Task: estimate the DFT-PBEsol result for a neutral Ge vacancy (V_Ge) (site 1 of 10) in ordered Ge0.8125Si0.1875 (space group Cm) (periodic cell with 32 atoms).
Answer: mean outward shift of the defect site's first shell of neighbours -0.282 Å and largest shift of a host atom 0.390 Å

Task: estimate the DFT-PBE result for neutral antisite Ta on the Nb sublattice (Ta_Nb) in ordered Ta0.875Nb0.125 (space group Im-3m) (periodic cell with 32 atoms).
Answer: mean outward shift of the defect site's first shell of neighbours 0.009 Å and largest shift of a host atom 0.017 Å

Task: estimate the DFT-PBE result for a neutral F vacancy (V_F) in InF3 (space group R-3c) (periodic cell with 32 atoms).
Answer: mean outward shift of the defect site's first shell of neighbours 0.048 Å and largest shift of a host atom 0.134 Å

Task: estimate the DFT-r2SCAN result for a neutral Mg-on-Pd antisite in CsCl-type MgPd (space group Pm-3m) (32-atom cell).
Answer: mean outward shift of the defect site's first shell of neighbours 0.105 Å and largest shift of a host atom 0.105 Å

Q: What does r²SCAN+D3(BJ) give for neutral antisite Mo on the Ti sublattice (Mo_Ti) in WTiMoS6 (space group P3m1) (periodic cell with 36 atoms)?
A: The mean outward shift of the defect site's first shell of neighbours is -0.012 Å and the largest shift of a host atom is 0.022 Å.

Q: What does r²SCAN+D3(BJ) give for neutral antisite Br on the S sublattice (Br_S) in demicheleite-(Br) (BiSBr) (periodic cell with 24 atoms)?
A: The mean outward shift of the defect site's first shell of neighbours is 0.213 Å and the largest shift of a host atom is 0.439 Å.

Q: What does rev-vdW-DF2 give for a neutral Te vacancy (V_Te) (3-fold site) in GeSb2Se2Te2 (space group R3m) (periodic cell with 28 atoms)?
A: The mean outward shift of the defect site's first shell of neighbours is 0.203 Å and the largest shift of a host atom is 0.297 Å.

Q: What does DFT-PBE give for a neutral Li vacancy (V_Li) in LiPd2Sb (space group Fm-3m) (periodic cell with 32 atoms)?
A: The mean outward shift of the defect site's first shell of neighbours is -0.007 Å and the largest shift of a host atom is 0.007 Å.

Task: estimate the DFT-PBEsol result for a neutral Sn vacancy (V_Sn) in ordered Sn0.125Si0.375Ge0.5 (space group R3m) (periodic cell with 32 atoms).
Answer: mean outward shift of the defect site's first shell of neighbours -0.475 Å and largest shift of a host atom 0.631 Å

Task: estimate the DFT-PBEsol result for a neutral O vacancy (V_O) (site 3 of 6) in MgZn2O3 (space group P3m1) (periodic cell with 36 atoms).
Answer: mean outward shift of the defect site's first shell of neighbours -0.137 Å and largest shift of a host atom 0.190 Å

Q: What does DFT-PBE give for a neutral Ba vacancy (V_Ba) (site 2 of 2) in Ba3Hf2SnO9 (space group P-3m1) (periodic cell with 30 atoms)?
A: The mean outward shift of the defect site's first shell of neighbours is 0.044 Å and the largest shift of a host atom is 0.089 Å.

Q: What does DFT-PBEsol give for a neutral W vacancy (V_W) (next to 1 Ge and 9 Si) in W3GeSi5 (space group Fmm2) (periodic cell with 27 atoms)?
A: The mean outward shift of the defect site's first shell of neighbours is -0.029 Å and the largest shift of a host atom is 0.105 Å.

Task: estimate the DFT-PBEsol result for a neutral C vacancy (V_C) in TiHfCN (space group R3m) (periodic cell with 28 atoms).
Answer: mean outward shift of the defect site's first shell of neighbours 0.100 Å and largest shift of a host atom 0.136 Å

Q: What does r²SCAN+rVV10 give for neutral antisite Fe on the Te sublattice (Fe_Te) in PbO-type FeTe (periodic cell with 32 atoms)?
A: The mean outward shift of the defect site's first shell of neighbours is 0.073 Å and the largest shift of a host atom is 0.253 Å.

Q: What does DFT-PBEsol give for a neutral N vacancy (V_N) (next to 3 Al and 3 Sc) in ordered Sc0.4In0.2Al0.4N (space group R-3m) (periodic cell with 40 atoms)?
A: The mean outward shift of the defect site's first shell of neighbours is 0.066 Å and the largest shift of a host atom is 0.081 Å.

Task: estimate the DFT-r2SCAN result for neutral antisite Hf on the Ti sublattice (Hf_Ti) (site 2 of 2) in HfTi2TaSi8 (space group Pm) (periodic cell with 24 atoms).
Answer: mean outward shift of the defect site's first shell of neighbours 0.042 Å and largest shift of a host atom 0.059 Å

Task: estimate the DFT-PBEsol result for a neutral P vacancy (V_P) (next to 2 Al and 2 Au) in InAuAl2P4 (space group Pmm2) (periodic cell with 32 atoms).
Answer: mean outward shift of the defect site's first shell of neighbours 0.594 Å and largest shift of a host atom 0.716 Å

Q: What does DFT-PBE give for a neutral S vacancy (V_S) (site 1 of 3) in H3AlS3 (space group P212121) (periodic cell with 28 atoms)?
A: The mean outward shift of the defect site's first shell of neighbours is -1.441 Å and the largest shift of a host atom is 1.586 Å.

Task: estimate the DFT-r2SCAN result for a neutral Zn vacancy (V_Zn) (site 1 of 3) in ordered Mg0.25Zn0.75O (space group P3m1) (periodic cell with 32 atoms).
Answer: mean outward shift of the defect site's first shell of neighbours 0.175 Å and largest shift of a host atom 0.180 Å

Q: What does DFT-PBE give for a neutral In-on-Al antisite (site 3 of 3) in InGa2Al3N6 (space group Cm) (36-atom cell)?
A: The mean outward shift of the defect site's first shell of neighbours is 0.206 Å and the largest shift of a host atom is 0.229 Å.

Q: What does r²SCAN+rVV10 give for a neutral Se vacancy (site 3 of 3) in Mo4SSe3Te4 (space group Pm) (24-atom cell)?
A: The mean outward shift of the defect site's first shell of neighbours is -0.029 Å and the largest shift of a host atom is 0.073 Å.

Q: What does r²SCAN+D3(BJ) give for a neutral Se vacancy (V_Se) (next to 3 Mo) in NbMoS2Se2 (space group P3m1) (periodic cell with 24 atoms)?
A: The mean outward shift of the defect site's first shell of neighbours is -0.024 Å and the largest shift of a host atom is 0.065 Å.

Q: What does DFT-PBEsol give for neutral antisite Ti on the Nb sublattice (Ti_Nb) in TiNbCN (space group R3m) (periodic cell with 28 atoms)?
A: The mean outward shift of the defect site's first shell of neighbours is -0.033 Å and the largest shift of a host atom is 0.035 Å.

Task: estimate the PBE+D3(BJ) result for a neutral Te-on-In antisite in InSbSeTe2 (space group R3m) (35-atom cell).
Answer: mean outward shift of the defect site's first shell of neighbours 0.076 Å and largest shift of a host atom 0.101 Å